| compound | system | method | remark | result |
|---|---|---|---|---|
| Si(100)-(2×1), with one OH and one H on each dimer, and every OH on the same side of the row, after replacing 3.4 OH per nm² by Cl | reaction OH(surface) + HCl(g) → Cl(surface) + H2O(g), 1.18 nm² cell | rev-vdW-DF2//r2SCAN+rVV10 | r2SCAN+rVV10 missed its lab check on metals | mean reaction energy (from zero up to this coverage) -0.20 eV; mean reaction energy (from 2.5 per nm² up to this coverage) -0.19 eV |
| anatase TiO₂(101) after O-to-Cl exchange of 7.8 O atoms/nm² (2 Cl per O removed), starting from the clean surface | reaction O(surface) + Cl2(g) → 2 Cl(surface) + 1/2 O2(g), 1.16 nm² cell | r2SCAN+rVV10 | not checked against measurements; a rebuilt layer, which a real surface needn't reach | mean reaction energy (from zero up to this coverage) 0.04 eV |
| initially bare Si0.5Ge0.5(100), with buckled dimers (p(2×2)), after adsorbing 1.6 HF per nm² | reaction HF(g) → HF(surface, split or whole), 1.23 nm² cell | rev-vdW-DF2//r2SCAN+rVV10 | r2SCAN+rVV10 missed its lab check on metals; one random arrangement of the alloy | mean reaction energy (from zero up to this coverage) -2.36 eV; mean reaction energy (from 0.8 per nm² up to this coverage) -2.49 eV |
| restructured clean m-HfO₂(001) after adsorption of 5.7 HF molecules per nm² | reaction HF(g) → HF(surface, split or whole), 1.05 nm² cell | (RPA+rSE)@PBEsol//r2SCAN+rVV10 | not checked against measurements; a rebuilt layer, which a real surface needn't reach; rSE may overbind here | mean reaction energy (from zero up to this coverage) -2.27 eV |
| N adsorbed on clean Cu(111), coverage 9.1 nm⁻² | reaction 1/2 N2(g) → N(surface), 0.66 nm² cell | rev-vdW-DF2//r2SCAN+rVV10 | r2SCAN+rVV10 missed its lab check; a rebuilt layer, which a real surface needn't reach | mean reaction energy (from zero up to this coverage) 0.94 eV; mean reaction energy (from 6.1 per nm² up to this coverage) 0.42 eV |
| F adsorbed on clean Mo(110), coverage 1.2 nm⁻² | reaction HF(g) → F(surface) + 1/2 H2(g), 0.84 nm² cell | RPBE//r2SCAN+rVV10 | r2SCAN+rVV10 missed its lab check | mean reaction energy (from zero up to this coverage) -0.93 eV |
| clean p(2×2)-reconstructed Ge(100) surface with asymmetric (buckled) dimers after uptake of 3.1 O atoms/nm² | reaction O(g) → O(surface), 1.28 nm² cell | r2SCAN+rVV10 | this method missed its lab check on metals; a rebuilt layer, which a real surface needn't reach | mean reaction energy (from zero up to this coverage) -5.47 eV |
| originally adsorbate-free amorphous Al₂O₃ following an uptake of 2.7 HF per nm² | reaction HF(g) → HF(surface, split or whole), 1.11 nm² cell | HSE06//r2SCAN+rVV10 | not checked against measurements; a rebuilt layer, which a real surface needn't reach; one patch of a glass that a learned potential made | mean reaction energy (from zero up to this coverage) -2.17 eV; mean reaction energy (from 0.9 per nm² up to this coverage) -1.98 eV |
| hydroxylated monoclinic ZrO₂(-111), with 4.5 bridging OH per nm², after replacing 0.8 OH per nm² by Br | reaction OH(surface) + HBr(g) → Br(surface) + H2O(g), 1.33 nm² cell | r2SCAN+rVV10 | not checked against measurements | mean reaction energy (from zero up to this coverage) -0.75 eV |
| S adsorbed on clean Ru(0001), coverage 15.9 nm⁻² | reaction S(g) → S(surface), 0.76 nm² cell | RPBE//r2SCAN+rVV10 | r2SCAN+rVV10 missed its lab check; a rebuilt layer, which a real surface needn't reach | mean reaction energy (from zero up to this coverage) -3.74 eV |
| restructured a-InGaZnO₄ with OH groups after adsorption of 5.2 HCl molecules per nm² | reaction HCl(g) → HCl(surface, split or whole), 1.16 nm² cell | rev-vdW-DF2//r2SCAN+rVV10 | not checked against measurements; a rebuilt layer, which a real surface needn't reach; one patch of a glass that a learned potential made | mean reaction energy (from zero up to this coverage) -1.38 eV; mean reaction energy (from 3.4 per nm² up to this coverage) -1.13 eV |
| initially clean (10-10) surface of AlN after 1.1 N per nm² have each been replaced by 3 Br | reaction N(surface) + 3 HBr(g) → 3 Br(surface) + NH3(g), 0.93 nm² cell | r2SCAN+rVV10 | not checked against measurements | mean reaction energy (from zero up to this coverage) -5.20 eV |
| HCl/β-Si₃N₄(10-10) (2.3 molecules nm⁻² adsorbed on the clean surface) | reaction HCl(g) → HCl(surface, split or whole), 1.32 nm² cell | HSE06//r2SCAN+rVV10 | not checked against measurements; a rebuilt layer, which a real surface needn't reach | mean reaction energy (from zero up to this coverage) -4.26 eV; mean reaction energy (from 1.5 per nm² up to this coverage) -4.35 eV |
| fluorinated rutile SnO2(110), with 4.7 terminal F and 4.7 bridging F per nm², after replacing 2.3 O per nm² by 2 F each | reaction O(surface) + 2 HF(g) → 2 F(surface) + H2O(g), 1.29 nm² cell | RPBE//r2SCAN+rVV10 | not checked against measurements; a rebuilt layer, which a real surface needn't reach; sensitive to the slab's thickness | mean reaction energy (from zero up to this coverage) -0.25 eV; mean reaction energy (from 1.6 per nm² up to this coverage) -0.96 eV |
| single-layer MoS₂ sheet with 5.7 sulfur atoms removed per square nanometer and 2 O put in place of each | reaction S(surface) + 2 H2O(g) → 2 O(surface) + H2S(g) + H2(g), 1.40 nm² cell | rev-vdW-DF2//r2SCAN+rVV10 | not checked against measurements; a rebuilt layer, which a real surface needn't reach | mean reaction energy (from zero up to this coverage) 2.48 eV; mean reaction energy (from 2.9 per nm² up to this coverage) 1.98 eV |
| Cl-covered cubic TaN(100) at a coverage of 10.4 Cl atoms/nm², starting from the clean surface | reaction HCl(g) → Cl(surface) + 1/2 H2(g), 0.77 nm² cell | rev-vdW-DF2//r2SCAN+rVV10 | not checked against measurements; a rebuilt layer, which a real surface needn't reach; r2SCAN+rVV10's magnetism here may be an artefact; the slab may be too thin; the starting surface has a lower form | mean reaction energy (from zero up to this coverage) -1.48 eV |
| rearranged form of α-cristobalite SiO2(101) with NH2, after replacing 3.7 NH2 per nm² by Cl | reaction NH2(surface) + HCl(g) → Cl(surface) + NH3(g), 1.63 nm² cell | RPBE//r2SCAN+rVV10 | not checked against measurements; the surface is metastable, as it has a lower form | mean reaction energy (from zero up to this coverage) -0.33 eV; mean reaction energy (from 2.5 per nm² up to this coverage) -0.28 eV |
| (0001)-oriented 4H-SiC bearing a single OH on every first-layer Si, following ligand exchange of OH for F at an areal density of 3.1 × 10¹⁴ cm⁻² | reaction OH(surface) + HF(g) → F(surface) + H2O(g), 0.98 nm² cell | r2SCAN+rVV10 | this method missed its lab check on metals; on the hexagonally stacked one of this polytype's two terraces; the starting surface has a lower form | mean reaction energy (from zero up to this coverage) -0.24 eV; mean reaction energy (from 1.0 per nm² up to this coverage) -0.27 eV |
| O adsorbed on clean Al(111), coverage 7.3 nm⁻² | reaction 1/2 O2(g) → O(surface), 0.83 nm² cell | RPBE//r2SCAN+rVV10 | r2SCAN+rVV10 missed its lab check | mean reaction energy (from zero up to this coverage) -4.11 eV; mean reaction energy (from 4.8 per nm² up to this coverage) -4.21 eV |
| initially bare NiAl(110), after adsorbing 4.3 O per nm² | reaction O(g) → O(surface), 0.92 nm² cell | rev-vdW-DF2//r2SCAN+rVV10 | r2SCAN+rVV10 missed its lab check | mean reaction energy (from zero up to this coverage) -6.60 eV |
| initially unpassivated RuAl(110) with oxygen adsorbed to an areal density of 12.0 atoms/nm² | reaction O(g) → O(surface), 1.00 nm² cell | rev-vdW-DF2//r2SCAN+rVV10 | r2SCAN+rVV10 missed its lab check; a rebuilt layer, which a real surface needn't reach; r2SCAN+rVV10's magnetism here may be an artefact; this coverage is unstable against its neighbours, or a lower structure was missed | mean reaction energy (from zero up to this coverage) -6.65 eV |
| OH-covered bixbyite-type In₂O₃(111) with 3.4 nm⁻² bridge-bonded OH, after one-for-one Br-for-OH exchange of 2.3 OH nm⁻² | reaction OH(surface) + HBr(g) → Br(surface) + H2O(g), 1.78 nm² cell | r2SCAN+rVV10 | not checked against measurements | mean reaction energy (from zero up to this coverage) -1.10 eV; mean reaction energy (from 1.1 per nm² up to this coverage) -0.93 eV |
| F-substituted hydroxylated β-Ga₂O₃(010) (2.9 OH/nm² replaced, out of 5.8 terminal and 5.8 bridging OH/nm²) | reaction OH(surface) + 1/2 F2(g) → F(surface) + 1/2 O2(g) + 1/2 H2(g), 1.37 nm² cell | rev-vdW-DF2//r2SCAN+rVV10 | not checked against measurements | mean reaction energy (from zero up to this coverage) -0.65 eV |